Computed values

When single-layer antimonene on a nickel disilicide (110) electrode is calculated with r2SCAN+rVV10, the unrelaxed work of separation W_sep is 0.572 J/m^2, the vertical separation dz at the interface is 2.699 Å, the work function Φ of the contact is 4.857 eV and the shift of the vacuum level caused by the 2D overlayer is -0.634 eV. When single-layer phosphorene on a gold(100) electrode is calculated with r2SCAN+rVV10, the unrelaxed work of separation W_sep is 1.077 J/m^2, the vertical separation dz at the interface is 2.491 Å, the work function Φ of the contact is 5.176 eV and the shift of the vacuum level caused by the 2D overlayer is -0.576 eV. When single-layer WSSe (S side down) on a nickel(100) electrode is calculated with r2SCAN+rVV10, the unrelaxed work of separation W_sep is 1.521 J/m^2, the vertical separation dz at the interface is 2.013 Å, the work function Φ of the contact is 5.050 eV and the shift of the vacuum level caused by the 2D overlayer is -1.056 eV. When monolayer α-In2Se3 (octahedral In down) on Sc(0001) is calculated with r2SCAN+rVV10 (remark: the sheet didn't stay whole), the unrelaxed work of separation W_sep is 7.192 J/m^2, the vertical separation dz at the interface is 1.285 Å, the work function Φ of the contact is 3.564 eV and the shift of the vacuum level caused by the 2D overlayer is 0.620 eV. We ran r2SCAN+rVV10 on single-layer antimonene on a titanium nitride (110) electrode (remark: the sheet didn't stay whole) and found that its unrelaxed work of separation W_sep is 2.201 J/m^2, its vertical separation dz at the interface is 2.451 Å, its work function Φ of the contact is 3.060 eV and its shift of the vacuum level caused by the 2D overlayer is 0.908 eV. When single-layer tin monoxide on a Pt₃Sn(111) electrode is calculated with r2SCAN+rVV10, the unrelaxed work of separation W_sep is 1.923 J/m^2, the vertical separation dz at the interface is 2.408 Å, the work function Φ of the contact is 5.269 eV and the shift of the vacuum level caused by the 2D overlayer is -1.565 eV. We ran r2SCAN+rVV10 on monolayer WS2 on Sb(0001) and found that its unrelaxed work of separation W_sep is 0.254 J/m^2, its vertical separation dz at the interface is 3.45 Å, its work function Φ of the contact is 4.209 eV and its shift of the vacuum level caused by the 2D overlayer is -0.002 eV. When monolayer SnS2 on TaSe2 is calculated with r2SCAN+rVV10, the unrelaxed work of separation W_sep is 0.241 J/m^2, the vertical separation dz at the interface is 3.389 Å, the work function Φ of the contact is 5.609 eV and the shift of the vacuum level caused by the 2D overlayer is -0.049 eV.